Simulation summary

- the gas-phase dissociative electron attachment e⁻ + Se(NEt2)(OH) → Se(OH)⁻ + NEt2: CCSD(T)//ωB97X-D3(BJ) (remark: not checked against measurements) thermochemical threshold at 0 K 0.53 eV
- gas-phase dissociative electron attachment e⁻ + TiH(vinyl)3 → TiH(vinyl)2⁻ (rearranged) + C2H3: ωB97M-V//ωB97X-D3(BJ) (remark: not checked against measurements; unsure, as CCSD(T) disagrees) thermochemical threshold at 0 K 1.99 eV
- gas-phase dissociative ionization e⁻ + AsMe2(tBu) → AsMe(tBu) + CH3⁺ + 2 e⁻: r²SCAN-D4//ωB97X-D3(BJ) (remark: not checked against measurements) thermochemical threshold at 0 K 12.67 eV
- the gas-phase ion-pair formation e⁻ + Sn(OEt)4 → Sn(OEt)3⁻ + OEt⁺ (rearranged) + e⁻: B2GP-PLYP-D3(BJ)//ωB97X-D3(BJ) (remark: not checked against measurements) thermochemical threshold at 0 K 6.37 eV
- the gas-phase dissociative electron attachment e⁻ + W(CO)5(NMe3) → W(CO)4(NMe3)⁻ + CO: B2GP-PLYP-D3(BJ)//ωB97X-D3(BJ) (remark: not checked against measurements) thermochemical threshold at 0 K 0.62 eV
- the gas-phase dissociative ionization e⁻ + Co(CF3)(CO)3 → Co(CO)3 + CF3⁺ + 2 e⁻: B2GP-PLYP-D3(BJ)//ωB97X-D3(BJ) (remark: not checked against measurements; the double hybrid and the other functionals disagree; a ground state's spin is unsure; spin-contaminated) thermochemical threshold at 0 K 12.00 eV
- the gas-phase dissociative ionization e⁻ + TeCl(NMe2) → TeCl + NMe2⁺ (rearranged) + 2 e⁻: B2GP-PLYP-D3(BJ)//ωB97X-D3(BJ) (remark: not checked against measurements) thermochemical threshold at 0 K 7.74 eV
- gas-phase reaction e + ScCl2(NiPr2) → ScCl(NiPr2)⁺ + Cl + 2e with rearrangement of the fragment ion: ωB97M-V//ωB97X-D3(BJ) (remark: not checked against measurements) thermochemical threshold at 0 K 10.99 eV
- the gas-phase ion-pair formation e⁻ + SnCl3(NiPr2) → SnCl3⁻ + NiPr2⁺ (rearranged) + e⁻: B2GP-PLYP-D3(BJ)//ωB97X-D3(BJ) (remark: not checked against measurements) thermochemical threshold at 0 K 3.07 eV
- gas-phase dissociative ionization e⁻ + CoEt(CO)4 → CoEt(CO)3⁺ + CO + 2 e⁻: PBE0-D3(BJ)//ωB97X-D3(BJ) (remark: not checked against measurements; the double hybrid and the other functionals disagree) thermochemical threshold at 0 K 8.07 eV
- gas-phase dissociative electron attachment e⁻ + SeMe(OSiMe3) → Se(OSiMe3) + CH3⁻: CCSD(T)//ωB97X-D3(BJ) (remark: not checked against measurements) thermochemical threshold at 0 K 2.52 eV
- the gas-phase dissociative electron attachment e⁻ + Co(OAc)3 → Co(OAc)2 + OAc⁻: r²SCAN-D4//ωB97X-D3(BJ) (remark: not checked against measurements) thermochemical threshold at 0 K -0.20 eV
- gas-phase dissociative electron attachment e⁻ + Fe(CO)4(NMe3) → Fe(CO)4⁻ + NMe3: r²SCAN-D4//ωB97X-D3(BJ) (remark: not checked against measurements; the double hybrid and the other functionals disagree) thermochemical threshold at 0 K -1.30 eV
- gas-phase dissociative ionization e⁻ + SbCl2(NEtMe) → SbCl2⁺ + NEtMe + 2 e⁻: B2GP-PLYP-D3(BJ)//ωB97X-D3(BJ) (remark: not checked against measurements) thermochemical threshold at 0 K 10.71 eV
- the gas-phase dissociative electron attachment e⁻ + Ni(OH)(iPr-amd) → Ni(iPr-amd) + OH⁻, iPr-amd: N,N'-diisopropylacetamidinato: B2GP-PLYP-D3(BJ)//ωB97X-D3(BJ) (remark: not checked against measurements) thermochemical threshold at 0 K 1.67 eV
- gas-phase ion-pair formation e⁻ + BMe2(NEt2) → BMe(NEt2)⁺ + CH3⁻ + e⁻: CCSD(T)//ωB97X-D3(BJ) (remark: not checked against measurements) thermochemical threshold at 0 K 9.75 eV